compound, method, remark, result
Im-3m Cs(110) on P63/mmc MoTe2(0001), r2SCAN+rVV10, -, closest atomic contact across the interface 3.73 Å; interfacial dipole -2.03 eV
phosphorene monolayer contacted by Zr (0001), r2SCAN+rVV10 with HSE06 band edges, "the sheet didn't stay whole; this method failed a lab check: a barrier's change between two contacts, against spectra", Schottky barrier to the conduction band 0.849 eV; Schottky barrier to the valence band 0.668 eV
"Fm-3m BaF2(111) on Pm-3m Na3OCl(100), fit 3", r2SCAN+rVV10, -, W_sep 0.558 J/m2; closest atomic contact across the interface 2.20 Å; interfacial dipole -0.0721 eV
tetragonal CdZnTe2 (100) [zincblende (110)] on top of orthorhombic LaYO3 (001), r2SCAN+rVV10, -, W_sep 1.17 J/m2; closest atomic contact across the interface 1.94 Å